Calculated properties

formula & system & method & remark & result \\
\hline
β-silicon carbide & Mn replacing Si, charge +1, 2 unpaired electrons, no free-carrier scattering & HSE06 (partly with r2SCAN force constants) + T-matrix and Boltzmann transport & the same calculation in r2SCAN missed its lab check on dopants that give free carriers; the defect's scattering is probably a little low; leaves out scattering by the defect's spin or reorientation; may not be converged in the phonon mesh; from a small supercell, whose images affect the defect strongly & κ_ph (T = 300 K, n_def = 1 × 10¹⁷ cm⁻³) 540 W/m·K; lattice component of the thermal conductivity at 300 K with 1 × 10¹⁸ defects per cm³ 529 W/m·K; phononic thermal conductivity at 300 K with 1 × 10¹⁹ defects per cubic centimetre 459 W/m·K; phonon thermal conductivity at 300 K and a defect density of 1 × 10²⁰ cm⁻³ 281 W/m·K; lattice part of the thermal conductivity at 300 K with 1 × 10²¹ defects per cm³ 130 W/m·K \\
TiN(111), with a full layer of O in the places of the next N, and H on one O in three & reaction O-H* + hexyne → O-(hexyne·H)* (hexyne = 3-hexyne), 0.93 nm² cell & r2SCAN+rVV10 & its electronic state is in doubt & lower bound on the magnitude of the imaginary vibrational frequency at the transition state 164 1/cm; zero-point correction to the TS energy referenced to the separated reactants -0.10 eV \\
InGaZnO4 with an amorphous structure & O atom (bonded to 1 Ga and 2 Zn; 2.93 Å from the defect) at interstitial H (charge -1; as H on metal; nearest metals Zn at 1.7 Å, Zn at 1.7 Å, In at 2.6 Å, Ga at 3.3 Å and Zn at 3.3 Å) & LAK on r2SCAN geometries & such values missed their lab check; a learned potential made the glass; usually not the lowest form at this charge & NQCC C_Q for ¹⁷O 4.33 MHz \\
F_i in a stack of amorphous Al2O3 between W(110) electrodes at 6.2 excess O per square nanometre & 1.8 Å from the electrode's outer plane at interface 1, 8.8×10¹³ per cm² & DFT (PBEsol) & one site in one model; not checked against measurements & E_f at the electrode's E_F (F2 molecule reference) -3.93 eV \\
a-HfO2/a-SiO2 stack (model 2) & O atom (bonded to 2 Hf at 1.91 to 1.92 Å with an angle of 146°; 2.7 Å into the amorphous HfO2 from the interface) in a stack & r2SCAN ΔSCF on HSE06 geometries & atoms' shifts narrowly missed their lab check; one small model of the interface & O 1s chemical shift from the average binding energy in the bulk-like region of the amorphous HfO2 -0.35 eV \\
MgCu2-type YPt2 & r2SCAN structure & r2SCAN+SOC + Boltzmann transport with a constant mean free path & not checked against measurements & orbital MR (B ⊥ I, Bλ = 100 T nm, three-axis average) 1.5 %; orbital MR (B ⊥ I, Bλ = 1000 T nm, three-axis average) 57 %; longitudinal orbital MR ratio [ρ(B) − ρ(0)]/ρ(0) at Bℓ = 100 T nm, three-axis mean 0.29 %; longitudinal orbital MR ratio [ρ(B) − ρ(0)]/ρ(0) at Bℓ = 1000 T nm, three-axis mean 7.9 % \\
GaEt3 adsorbed on bare bixbyite Y2O3(111) & coverage 0.52 per nm², intact & r2SCAN+rVV10 & - & surface distortion energy 0.26 eV; deformation energy of the adsorbate 0.65 eV; adsorbate-surface interaction energy E_int at the adsorbed geometry -3.42 eV; E_ads,nl (nonlocal dispersion part of the adsorption energy) -0.63 eV \\
pristine p(2×2)-reconstructed Si(100) with buckled dimers & C atom (bonded to O and Mo, and to Si of the surface) of intact adsorbed Mo(CO)6, coverage 0.85 per nm² & r2SCAN ΔSCF on r2SCAN+rVV10 geometries & its lab check passed, but had no case like this; at best metastable, as a reacted form is lower; less sure, as electrons probably drifted into a level that the hole pulls down & binding energy E_b of the carbon 1s level with respect to the vacuum level of the surface without adsorbates (calibrated to one measured line) 290.45 eV \\
a-InGaZnO (In:Ga:Zn = 1:4:1) & O atom (bonded to 3 Ga; 2.77 Å from the defect) at an O vacancy holding one H (charge +1; as H on metal; the missing O was bonded to 1 In and 2 Ga; nearest metals Ga at 1.9 Å, In at 2.5 Å, Ga at 2.9 Å, Ga at 2.9 Å and Ga at 3.3 Å) & DFT (r2SCAN) & not checked against measurements; a learned potential made the glass; without the cell's charged background, about 0.2 eV higher per unit of positive charge; with the core hole its sign may differ & O 1s binding energy shift in the initial-state approximation, relative to the O mean in the pristine film 0.48 eV; O 1s BE shift (initial state only, same atom, defective minus pristine) -0.05 eV \\
gas-phase dissociative ionization e⁻ + PMe2(iPr) → PMe2 + iPr⁺ + 2 e⁻ & - & r2SCAN-D4//ωB97X-D3(BJ) & not checked against measurements & thermodynamic energy threshold E_thr at 0 K 9.98 eV \\
amorphous SiO2 with 4.1 OH per nm² & reaction O-H* + Ru(dmbd)(CO)3 → O-Ru(CO)3(dmbd·H)* (Ru(dmbd)(CO)3 = tricarbonyl(2,3-dimethylbutadiene)ruthenium) at a full inhibitor layer of (dimethylamino)trimethylsilane (bound by SiMe3(NMe2) + H* → SiC3H9* + C2H7N; 2.8 per nm²), less one molecule per cell,, 1.45 nm² cell & ωB97M-V//r2SCAN+rVV10 & not checked against measurements; one patch of a glass that a learned potential made; the slab has a lower form & apparent activation energy relative to the separated reactants 1.59 eV; activation barrier relative to the adsorbed state 2.31 eV; reaction energy from the separated reactants to the adsorbed products 0.38 eV \\
an adlayer of atomic Ti on Si/Ti-terminated C54-TiSi2(131) (axes a < b < c) & 1.11 nm² cell & RPBE//rev-vdW-DF2 & not checked against measurements; the surface itself rearranges; lies above a mixture of thinner and denser layers in rev-vdW-DF2; the program warned about an electronic state & ΔE_f per adsorbate at 5.4 nm^-2 vs. Ti(s), mean 0.24 eV; ΔE_f per adsorbate at 7.2 nm^-2 vs. Ti(s), mean 0.23 eV \\
NH2/NH-terminated β-Si3N4(0001) (6.0 NH2 nm⁻², 6.0 NH nm⁻²) & band of the rock of CH3 bonded to N (mixed with the antisymmetric deformation of CH3 bonded to N; the highest in wavenumber of 4 such; one mode per cell) at the reacting site after the step N-H* + SiMe2(NMe2)2 → N-SiMe2(NMe2)* + HNMe2, 1.5 nm² cell & DFT (PBEsol) & such values missed their lab check in r2SCAN+rVV10; the product may have lower forms & wave number (harmonic) 1248 1/cm \\
wurtzite Al0.67Sc0.33N with Si on 8.33% of the cation sites and C on 8.33% of the anion sites & stress-free, one quasi-random Al28Sc16Si4C4N44 cell, single domain & r2SCAN+rVV10 & not checked against measurements & piezoelectric stress constant e33 2.78 C/m2; piezoelectric stress constant e31 -0.79 C/m2; piezoelectric stress constant e15 -0.22 C/m2; e31,f piezoelectric coefficient of a substrate-clamped film -2.52 C/m2 \\
wurtzite AlN containing 33.3 at.% gadolinium relative to total cations & (0001) film at +1% biaxial strain, one quasi-random Al32Gd16N48 cell, single domain & DFT (LDA) & not checked against measurements & stiffness matrix element C11 240 GPa; stiffness matrix element C12 126 GPa; stiffness matrix element C13 120 GPa; stiffness matrix element C33 220 GPa; stiffness matrix element C44 73 GPa \\
an isolated pair of neutral Hf and Pt atoms & lowest electronic state found & scalar-relativistic r2SCAN & - & highest occupied molecular orbital energy at a separation of 0.45 Å -3.29 eV; highest occupied molecular orbital energy at a separation of 0.5 Å -4.09 eV; highest occupied molecular orbital energy at a separation of 0.6 Å -3.39 eV; highest occupied molecular orbital energy at a separation of 0.7 Å -3.47 eV; highest occupied molecular orbital energy at a separation of 0.8 Å -4.26 eV; highest occupied molecular orbital energy at a separation of 0.9 Å -4.48 eV \\
RuF2 on Al-terminated RuAl(100) & - & rev-vdW-DF2 & this method missed its lab check & formation energy referenced to solid Ru and gas-phase HF and H2 -1.36 eV \\
wurtzite AlN(0001) thin film sandwiched between NbN(110) electrodes under short-circuit conditions & 8 cation planes thick, rock-salt NbN strained to fit the film, abrupt single-domain model & PBEsol with a finer k-mesh on r2SCAN+rVV10 geometries & the same calculation in HSE06 missed its lab check & Φ_n (P pointing away from the interface) 2.51 eV; conduction-band offset from the electrode Fermi level (P toward the interface) 1.86 eV; hole barrier Φ_h at the interface with negative bound polarization charge 1.69 eV; p-type Schottky barrier with polarisation pointing towards the interface 2.34 eV \\
unmodified molybdenum (110) & ordered monolayer of the carboxylic acid C12H24O3 (R-COOH → RCOO* + ½ H2, R = 11-hydroxyundecyl), 4.09 molecules per nm², 2 per cell & BEEF-vdW on rev-vdW-DF2 geometries & not checked against measurements; a carboxylate has bent over, and binds through its carbon too & SAM formation energy per molecule vs the unfunctionalized surface and gas-phase precursor (negative if exothermic) -2.41 eV \\
8-formula-unit anatase TiO2 supercell with 1 Hf substituted for Ti & (101) film at +2% biaxial strain, space group P1, the ideal anatase cell's axes & DFT (LDA) & not checked against measurements & a 3.722 Å; b 3.842 Å; c 9.750 Å; V_cell/Z 34.84 Å³; maximum absolute deviation of the lattice angles α, β, γ from 90° 1.6 ° \\
V_O + H near the interface of a-Al2O3 on a-SiO2 & 0.6 Å into the amorphous Al2O3 from interface 1 & hybrid DFT (HSE06) & one site in one model; this method missed its lab check & isotropic Al-27 hyperfine coupling constant of the atom with the largest spin density, charge state 0 665.2 MHz \\
gas-phase reaction InH2(tBu) → InH + isobutane & - & PBE0-D3(BJ)//ωB97M-V & not checked against measurements & single-step enthalpy barrier at 298 K 179.0 kJ/mol \\
monoclinic HfO2(-111) after fluorination to a coverage of 18.3 F/nm² & one impact of a neutral 25 eV Ar atom, incident along the normal, aimed at a point 0.1 Å from the highest atom, which is F, on a line that passes 0.08 Å from F 1.8 Å above the top and 0.69 Å from Hf at the top, slab at 0 K, depths below the host's highest atom, negative above it & r2SCAN molecular dynamics & the total energy wasn't well conserved; one trajectory, not a mean & E_kin,proj(t = 97.9 fs) 0.37 eV \\
hydrogenated amorphous silicon carbonitride (SiCN:H) with 39% H (modelled as Si36N22C28H54) & one NH3 molecule, at one cell's bottleneck, in a ring of 12 Si, 5 C and 7 N atoms, centred 1.38 Å from the nearest atom of the undisturbed glass, closest contact H to H 1.83 Å, at the transition state & r2SCAN+rVV10 & the glass is a bond-switching model; a lower path may be missing & 7th highest harmonic vibrational wavenumber of the guest in the rigid glass 640 1/cm; 8th highest harmonic vibrational wavenumber of the guest in the rigid glass 420 1/cm; 9th highest harmonic vibrational wavenumber of the guest in the rigid glass 350 1/cm; 10th highest harmonic vibrational wavenumber of the guest in the rigid glass 340 1/cm; 11th highest harmonic vibrational wavenumber of the guest in the rigid glass 280 1/cm \\